Computed values

- m-zirconia, nitrogen–tantalum defect pair (NO–TaZr), charge +1, spin 1/2, on the O site with 3 Zr at a mean 2.09 Å, about C1 symmetry: PBEsol on HSE06 geometries (remark: this charge is never the stable one) total net spin on nitrogen atoms 0.74 electrons, total net spin on oxygen atoms 0.27 electrons, total net spin on tantalum atoms -0.01 electrons, total net spin on zirconium atoms 0.00 electrons
- zircon (ZrSiO₄), nitrogen on the oxygen site (NO), charge +3, spin 1, about C1 symmetry: DD-PBE0 on HSE06 geometries (remark: this charge is never the stable one; a lower, rearranged state exists) total net spin on nitrogen atoms 1.51 electrons, total net spin on oxygen atoms 0.46 electrons, total net spin on silicon atoms 0.02 electrons, total net spin on zirconium atoms 0.02 electrons